First-principles data

tetragonal VGeO4 (110) (I4_1md, No. 109), 8.9 Å film by HSE06 -> surface energy 1.0 J/m²
trigonal Zr2Sn3S10 (P-3m1, No. 164), bismuth dopant on a tin site (Bi_Sn) (site 2 of 2), 1 in 9 by LDA (remark: doubtful: it includes the strain energy of another functional's geometry) -> substitution energy 1.4 eV
monoclinic Y4P4Te3Se (Cm, No. 8) by PBEsol -> formation energy -1.2 eV per atom
Hf2TiGeO8 (P2/m), La substituting for Hf, 1 in 4 by r²SCAN -> mean distance from the doped site to its 6 nearest neighbours 2.447 Å, change in volume per atom 8.405 %
hexagonal LaYO3 (P6/mmm, No. 191), nitrogen dopant on an oxygen site (N_O), 1 in 18 by r²SCAN -> net spin moment of the cell 1 μB
Cs2LaBiSe4 (P2/m) by SevenNet-0 (machine-learned potential) -> formation energy -1.3 eV per atom
PdAu5In2 (Pbam) by PBEsol -> formation energy -0.2 eV per atom
monoclinic MgY2F8 (110) (C2/m, No. 12), 11.0 Å film by HISS -> calculated band gap 9.2 eV
monoclinic TaRu5 (C2/c, No. 15), neutral ruthenium-on-tantalum antisite (Ru_Ta), 36-atom cell, Ru-rich by HSE06 (remark: doubtful: it includes the strain energy of another functional's geometry) -> formation energy 0.5 eV
tetragonal TaCu2Al (110) (P4/mmm, No. 123), 4.0 Å film by PBEsol -> work function 4.3 eV
cubic V3Co (Pm-3n, No. 223), zinc dopant on a vanadium site (Zn_V), 1 in 24 by SG4 (remark: doubtful: it includes the strain energy of another functional's geometry) -> substitution energy 0.8 eV
monoclinic Sr2AlGeP (010) (P2_1/m, No. 11), 16.9 Å film by r²SCAN -> electron affinity 2.9 eV
tetragonal HfTe (P4/nmm, No. 129), two-dimensional (2D) nanosheet, 1 layer by r²SCAN+D3(BJ) -> density of states within about 0.2 eV of the Fermi level 0.724 states/eV per atom
MgNiP (P4/nmm), (100) surface, 5.6 Å film by PBEsol -> work function 4.2 eV
orthorhombic Ba2ZnBi2 (Ibam, No. 72) by r²SCAN -> formation energy -0.9 eV per atom
rock-salt NbC, lanthanum dopant on a niobium site (La_Nb), 1 in 27 by SOGGA (remark: doubtful: it includes the strain energy of another functional's geometry) -> substitution energy 4.0 eV
orthorhombic Pb3SnS4 (Pmm2, No. 25), neutral lead-on-sulfur antisite (Pb_S) (site 2 of 3), 32-atom cell, from the pure elements by PET-OMAD-S (machine-learned potential) -> formation energy 2.3 eV
AgAl3 (Pmmn), (010) surface, 8.0 Å film by HSE06 (remark: doubtful: it includes the strain energy of another functional's geometry) -> surface energy 1.1 J/m²
cubic Ba6HfO8 (Fm-3m, No. 225), neutral oxygen self-interstitial (O_i), 30-atom cell by evGW0@r²SCAN -> calculated widest gap near the Fermi level 3.931 eV, calculated gap between filled and empty levels 3.931 eV
orthorhombic TaNb5Ru6 (010) (Immm, No. 71), 10.3 Å film by HSE06 -> work function 3.9 eV
monoclinic Pt2SSe2Te (P2_1, No. 4), phosphorus dopant on a selenium site (P_Se) (next to 2 Pt and 1 Te), 12.5% P by r²SCAN+rVV10 (remark: doubtful: the moment doesn't fit the electron count, so bands are partly filled on this k-mesh) -> net spin moment of the cell 0.556 μB, largest spin moment on one atom 0.123 μB
tetragonal Cs2ZnSnTe4 (100) (I-42m, No. 121), 13.5 Å film by HSE12s+SOC -> calculated band gap 1.7 eV
rhombohedral ScRh4Ga3 (R-3m, No. 166) by r²SCAN -> density of states within about 0.4 eV of the Fermi level 0.315 states/eV per atom
tetragonal Au8AgZn5 (I-4, No. 82), indium dopant on a zinc site (In_Zn) (site 1 of 2), 1 in 10 by r²SCAN+SOC -> density of states within about 0.4 eV of the Fermi level 0.271 states/eV per atom
Y2Ir4Ge3Si (P-4m2), neutral Ir vacancy (site 3 of 3), 30-atom cell, from the pure elements by PET-MAD-S 1.6 (machine-learned potential) -> formation energy 1.5 eV
monoclinic ZrTi5C6 (010) (C2/m, No. 12), 13.9 Å film by r²SCAN -> mean distance to the nearest neighbour 2.127 Å, distance between the film's outermost nuclei 12.49 Å, shortest distance between two atoms 2.043 Å
hexagonal MgTa3B8 (P6/mmm, No. 191), neutral tantalum vacancy (V_Ta) (site 2 of 2), 48-atom cell, from the pure elements by OFR2 (remark: doubtful: it includes the strain energy of another functional's geometry) -> formation energy 2.0 eV
hexagonal LaRh2Zn3 (P6/mmm, No. 191), neutral lanthanum-on-rhodium antisite (La_Rh), 36-atom cell, from the pure elements by PBEsol -> formation energy 2.1 eV
trigonal Hf4Sb2AsP (P-3m1, No. 164), neutral arsenic-on-antimony antisite (As_Sb), 32-atom cell by r²SCAN (remark: doubtful) -> density of states within about 0.4 eV of the Fermi level 0.253 states/eV per atom
rhombohedral CrRu2Sn (R-3m, No. 166), vanadium dopant on a chromium site, 1 in 8 by MGGAC -> spin polarisation near the Fermi level 11.90 %, net spin moment of the cell 2.32 μB, largest spin moment on one atom 2.839 μB
orthorhombic CdHg3S2Te2 (Amm2, No. 38), neutral mercury vacancy (V_Hg) (site 2 of 2), 32-atom cell, from the pure elements by SevenNet-0 (machine-learned potential) -> formation energy 0.8 eV
monoclinic Nb2Al3 (C2/m, No. 12) by PET-OMat-S (machine-learned potential) -> formation energy -0.3 eV per atom